Simulation summary

We ran r²SCAN on Rb2ThSi3O9 (P63/m) and found that its average net Bader charge per Rb atom is 0.89 e, its average net Bader charge per Th atom is 2.89 e, its average net Bader charge per Si atom is 3.32 e and its average net Bader charge per O atom is -1.63 e.

We ran r²SCAN on HfNiCuAl (P3̄m1) and found that its average net Bader charge per Hf atom is 1.63 e, its average net Bader charge per Ni atom is -1.69 e, its average net Bader charge per Cu atom is -1.44 e and its average net Bader charge per Al atom is 1.50 e.